Q: What does CCSD(T)//ωB97X-D3(BJ) give for the gas-phase dissociation CoCp(OH2) → CoCp + H2O (remark: not checked against measurements; some of this molecule's thresholds have a large triples correction)?
A: The bond dissociation energy D_0 is 0.90 eV.

Q: What does r²SCAN give for substitutionally Se-doped InAlP2 (P-4m2, 3.12% of P sites, 6.8×10²⁰ cm⁻³) (ordered alloy phase, periodic dopants in the neutral charge state, undoped r2SCAN lattice vectors, spin-orbit effects omitted) (remark: the same calculation in HSE06 missed its lab check)?
A: The theoretical electron-induced band gap change in the pristine host (jellium model, equal carrier density) is -0.010 eV.

Task: estimate the PBEsol ΔSCF on r²SCAN+rVV10 geometries result for a C atom (in C6H17N3Zr; bonded to 2 H and N) of the adsorbed product of the step O-Zr(NMe2)3* + H → O-Zr(NMe2)2(NMeCH2)* + H2 (earlier: Zr(NMe2)4 binds at O-H and loses NMe2 as HNMe2) on low-cristobalite SiO2 (101) facet terminated by single silanols at 4.9/nm² (surface coverage 0.61 nm⁻²) (remark: its lab check passed, but had no case like this; the product may have lower forms; about the mean of a spin-split line).
Answer: C 1s binding energy (referenced to the vacuum level of the adsorbate-free surface, calibrated to one measured line) 289.60 eV

Task: estimate the rev-vdW-DF2 result for NH2 on acac-precovered Ir(211) (1.6 acac/nm²) (1.82 nm² cell, acac: acetylacetonate) (remark: this method missed its lab check on clean surfaces; the layer has a lower arrangement that the search missed; the search may have missed a lower arrangement of the layer).
Answer: formation energy w.r.t. NH3(g) + H2(g) -1.15 eV